DFT results

Calculations on AlB2-type manganese diboride with DFT (r2SCAN) yield a mean force-constant self-term for Mn of 157 N/m and a mean force-constant self-term for B of 278 N/m.

With r2SCAN+U, we obtain for MnGaAlO4 [Cmcm] a mean force-constant self-term for Mn of 133 N/m, a mean force-constant self-term for Ga of 360 N/m, a mean force-constant self-term for Al of 426 N/m and a mean force-constant self-term for O of 245 N/m.

Calculations on AlN [Fm-3m] with DFT (r2SCAN) yield a mean force-constant self-term for Al of 283 N/m and a mean force-constant self-term for N of 312 N/m.

With r2SCAN+rVV10, we obtain for Sr4P2Te [Fd-3m] a mean force-constant self-term for Sr of 74 N/m, a mean force-constant self-term for P of 87 N/m and a mean force-constant self-term for Te of 59 N/m.

With r2SCAN+U, we obtain for NaV(SO4)2 [C2/m] a mean force-constant self-term for Na of 33 N/m, a mean force-constant self-term for V of 329 N/m, a mean force-constant self-term for S of 1215 N/m and a mean force-constant self-term for O of 370 N/m.

Calculations on RbCr3O8 [C2/m] with r2SCAN+U yield a mean force-constant self-term for Rb of 31 N/m, a mean force-constant self-term for Cr of 763 N/m and a mean force-constant self-term for O of 274 N/m.

With DFT (r2SCAN), we obtain for SrMg2Au [Cmcm] a mean force-constant self-term for Sr of 52 N/m, a mean force-constant self-term for Mg of 54 N/m and a mean force-constant self-term for Au of 61 N/m.

With DFT (r2SCAN), we obtain for Mg2SiSe4 [Pnma] a mean force-constant self-term for Mg of 67 N/m, a mean force-constant self-term for Si of 248 N/m and a mean force-constant self-term for Se of 125 N/m.

Calculations on VOF3 (vanadium trifluoride oxide) [Pc] with r2SCAN+rVV10 yield a mean force-constant self-term for V of 740 N/m, a mean force-constant self-term for O of 313 N/m and a mean force-constant self-term for F of 178 N/m.

Calculations on C2H10N2O12S4Zn3 [C2/c] with r2SCAN+rVV10 yield a mean force-constant self-term for N of 988 N/m, a mean force-constant self-term for H of 251 N/m, a mean force-constant self-term for Zn of 179 N/m, a mean force-constant self-term for C of 856 N/m, a mean force-constant self-term for S of 694 N/m and a mean force-constant self-term for O of 285 N/m.

With DFT (r2SCAN), we obtain for SrYCuS3 [P21/m] a mean force-constant self-term for Sr of 72 N/m, a mean force-constant self-term for Y of 142 N/m, a mean force-constant self-term for Cu of 57 N/m and a mean force-constant self-term for S of 106 N/m.

Calculations on Sr2Ta2O7 (strontium pyrotantalate) [C2/m] with DFT (r2SCAN) yield a mean force-constant self-term for Sr of 139 N/m, a mean force-constant self-term for Ta of 717 N/m and a mean force-constant self-term for O of 232 N/m.